Computed values

HfN (100) contact to SrAs (10-10)
functional: r²SCAN+rVV10 with HSE06 band edges
remark: this method failed a lab check: a barrier's change between two metals on one substrate
n-type Schottky barrier height: -0.12 eV
p-type Schottky barrier height: 0.70 eV

BiFeO$_{3}$ (11-20) on a LaInO$_{3}$ (100) substrate
functional: r²SCAN+rVV10 with HSE06 band edges
valence-band offset (BiFeO$_{3}$ minus LaInO$_{3}$): 0.61 eV
conduction-band offset (BiFeO$_{3}$ minus LaInO$_{3}$): -0.36 eV

TiAl (110) contact to RuP$_{2}$ (101)
functional: r²SCAN+rVV10 with HSE06 band edges
remark: this method failed a lab check: a barrier's change between two metals on one substrate
n-type Schottky barrier height: 0.27 eV
p-type Schottky barrier height: 0.78 eV

P63/mmc PtSb(10-11) on P61 In2Se3(10-10)
functional: r²SCAN+rVV10 with HSE06 band edges
remark: this method failed a lab check: a barrier's change between two metals on one substrate
n-type Schottky barrier height: 0.71 eV
p-type Schottky barrier height: 1.16 eV

film of Ti (0001) on ZnF$_{2}$ (110)
functional: r²SCAN+rVV10
remark: this method failed its lab check
ideal work of separation (W$_{sep}$): 2.21 J m⁻²
interfacial work of adhesion (bounded above by 2γ of the metal): 2.21 J m⁻²
contact angle: 95 deg

YScO$_{3}$ (100)/bcc W (110) interface
functional: r²SCAN+rVV10
remark: carriers leaked into the film; this method missed its lab check
static ε$_{zz}$ of the film (z along the normal): 20.2

gallium(III) nitride (P6$_{3}$mc)
functional: DFT-HSE06
calculated SOC-corrected band gap: 3.22 eV
observed: GaN (wurtzite, P63mc): band gap 3.42 eV

film of Pd (001) on ZnO (11−20)
functional: r²SCAN+rVV10
equilibrium interfacial distance d$_{0}$: 1.91 angstrom